Computed values

compound; case; functional; remark; net Ir growth per cycle (100 °C) [atoms/nm²]
thermal atomic layer deposition of Ir by sequential exposure of Ir(211) to (η⁵-C₅H₅)Ir(η⁴-C₄H₆) and O2; doses: 10 Pa for 2 s then 100 Pa for 10 s, with 5 s purges; a mean-field microkinetic model on r2SCAN+rVV10//rev-vdW-DF2 (worse than guessing on published processes); "this model missed its lab check; every site acts as a step edge in the model; the precursor already loosens a ligand as it lands; the model has no sink for the precursor's carbon, so any that stays limits growth; crowding rests on a rough rule; no growth of Ir, with solid C favoured; that may be false, as this functional puts deposition too far uphill"; 0.00